Computed values

Within r²SCAN ΔSCF on HSE06 geometries, an O atom (bonded to 2 Al at 1.75 to 1.81 Å and 1 Zr at 2.11 Å; 2.2 Å from the defect's centre; 1.2 Å into the amorphous Al2O3 from the interface) at interstitial H (charge -1; 0.1 Å into the amorphous Al2O3 from the interface) in a stack of non-crystalline ZrO₂ layer over a non-crystalline Al₂O₃ underlayer (remark: atoms' shifts narrowly missed their lab check; one small model of the interface; includes this model's interface dipole) is found to have a core-level O 1s binding-energy shift (relative to the mean line inside the amorphous ZrO2 without the defect) of 0.18 eV. An O atom (neighbours Zn at 1.90 Å (which has 4 O), Zn at 1.91 Å (5 O), In at 2.01 Å (4 O); 1.8 Å from the defect) at an O vacancy holding one H (charge -1; as H on metal; the missing O was bonded to 2 In and 2 Zn; nearest metals Ga at 1.6 Å, In at 1.6 Å, Zn at 2.1 Å, Ga at 3.2 Å and Zn at 3.4 Å) in amorphous InGaZnO_x (In/Ga/Zn molar ratio 3/1/1) was studied in LAK ΔSCF on r²SCAN geometries (remark: not checked against measurements; a learned potential made the glass; it may ionize in a larger cell; metals trap two of the electrons, and in HSE06 such forms are almost never as stable as charge +1; without the cell's charged background, about 0.2 eV higher per unit of positive charge), where its core-level O 1s binding-energy shift (relative to its element's mean in the defect-free film) equals -1.41 eV. An O atom (neighbours Zn at 1.96 Å (which has 4 O), Zn at 2.02 Å (5 O), In at 2.13 Å (6 O), In at 2.16 Å (6 O)) in amorphous InGaZnO_x (In/Ga/Zn molar ratio 5/1/3) (defect-free, quenched sample 2) was studied in LAK ΔSCF on r²SCAN geometries (remark: not checked against measurements; a learned potential made the glass), where its core-level O 1s binding-energy shift (relative to its element's mean in the defect-free film) equals -0.13 eV. An O atom (bonded to 1 Si at 1.59 Å and 1 Ga at 1.78 Å with an angle of 125°; 1.0 Å into the amorphous SiO2 from the interface at the metal face (0001) of Al0.25Ga0.75N) in a stack of SiO2 on the polar faces of Al0.25Ga0.75N was studied in HSE06 ΔSCF (remark: atoms' shifts narrowly missed their lab check; one small model of the interface), where its core-level O 1s binding-energy shift (relative to the mean line inside the amorphous SiO2) equals -1.55 eV.